According to HSE06+D3(BJ), As_S (site 3 of 4) in niobium(IV) sulfide (NbS2) [P-6m2, no. 187] (1/24 substitution) (remark: doubtful: the cells may differ in a second way, such as a distortion that only some of them made, so their differences needn't come from the stated change) has a substitution energy of 1.98 eV.
According to SG4, Cd_In in Pd4In3Al intermetallic [R3, no. 146] (1/12 substitution) (remark: doubtful: it includes the strain energy of another functional's geometry) has a substitution energy of 0.60 eV.
At the HSE06 level, Br_S (site 2 of 4) in RbVP2S7 [C2, no. 5] (1/28 substitution) shows a substitution energy of 0.54 eV.
At the optPBE-vdW level, Bi_Hf (site 2 of 2) in barium hafnium nitride (BaHf3N4) [P63/mmc, no. 194] (1/18 substitution) (remark: doubtful: it includes the strain energy of another functional's geometry) shows a substitution energy of 6.18 eV.